Calculated properties

Task: estimate the DFT-PBEsol result for GeMoSi7W3 (No. 8) (+1.2% biaxial strain parallel to (001)).
Answer: density of states within about 0.4 eV of the Fermi energy 0.146 states/eV per atom, energy relative to the unstrained structure 6.107 meV/atom and mean in-plane stress (negative in compression) 5.971 GPa

Task: estimate the DFT-PBEsol result for eta-N3Ta2.
Answer: density of states within about 0.4 eV of the Fermi energy 0.275 states/eV per atom

Q: What does DFT-PBE give for TiTa2NbO8 (Cmm2)?
A: The density of states within about 0.4 eV of the Fermi energy is 0.435 states/eV per atom.

Q: What does DFT-PBE give for Ni2PAs (Amm2)?
A: The density of states within about 0.4 eV of the Fermi energy is 0.535 states/eV per atom.

Q: What does DFT (LDA) give for Pt3Pd4NiSi8 (Pm) (+3% uniaxial strain along [100], other dimensions held)?
A: The density of states within about 0.4 eV of the Fermi energy is 0.263 states/eV per atom and the tension-positive uniaxial stress is 8.047 GPa.

Q: What does DFT (LDA) give for Ge5S4Se6 (P-3m1)?
A: The density of states within about 0.4 eV of the Fermi energy is 0.246 states/eV per atom.

Task: estimate the GFN1-xTB (tight binding) result for CuSe4Zr2 (No. 227) (+0.5% biaxial strain parallel to (110)).
Answer: density of states within about 0.4 eV of the Fermi energy 0.866 states/eV per atom, energy relative to the unstrained structure 0.421 meV/atom and mean in-plane stress (negative in compression) 0.484 GPa

Task: estimate the r²SCAN+rVV10 result for MoSSe3Ti (No. 156).
Answer: density of states within about 0.4 eV of the Fermi energy 0.193 states/eV per atom

Q: What does DFT-PBEsol give for HfMo4N6Zr (No. 156) (+1.6% biaxial strain parallel to (0001))?
A: The density of states within about 0.4 eV of the Fermi energy is 0.411 states/eV per atom.

Q: What does vdW-DF-C09 give for TiMo2ReS8 (Imm2)?
A: The density of states within about 0.4 eV of the Fermi energy is 0.188 states/eV per atom.

Q: What does DFT-PBEsol give for Au9InSnSb (P4mm)?
A: The density of states within about 0.4 eV of the Fermi energy is 0.339 states/eV per atom.

Task: estimate the rev-vdW-DF2 result for Se8W3Zr (No. 25).
Answer: density of states within about 0.4 eV of the Fermi energy 0.322 states/eV per atom